Fe₆Ge₆Li in P6/mmm
functional: DFT (r2SCAN)
formation energy per atom: -0.1 eV per atom